## low-density a-InGaZnO₄ model with ρ = 4.75 g·cm⁻³, Ga atom (neighbours O at 1.80, 1.81 and 1.91 Å; nearest metal Ga at 2.97 Å; 1.84 Å from the defect) with the most spin in its sphere at an O vacancy (charge +1; the missing O was bonded to 1 In and 2 Ga; nearest metals In at 1.7 Å, Ga at 1.8 Å, Ga at 2.3 Å, Ga at 3.2 Å and Ga at 3.6 Å)
LAK on r²SCAN geometries results
remark: not checked against measurements; a learned potential made the glass; the isotropic part lacks core polarization; this form is never the stable one in HSE06
A_iso(⁶⁹Ga): 1201 MHz
principal value of A(⁶⁹Ga) with the smallest magnitude: 1142 MHz
⁶⁹Ga hyperfine coupling A_yy (intermediate-magnitude principal value): 1144 MHz
principal ⁶⁹Ga hyperfine coupling constant of largest magnitude: 1316 MHz

## α-cristobalite SiO2(101) with 4.9 single silanols per nm², etch step (*CH2)SiF2(CH3) + HCl(g) → *CH3 + SiClF2(CH3)(g) (HCl breaking the last Si-C back bond), 1.63 nm² cell
r²SCAN+rVV10 results
remark: not checked against measurements
adsorption energy E_ads before reaction (negative = exothermic): -0.46 eV
net energy change from isolated reactants to isolated products: -0.63 eV
energy of reaction from infinitely separated reactants to surface-bound products prior to desorption: -1.06 eV
desorption energy E_des of the volatile product: 0.44 eV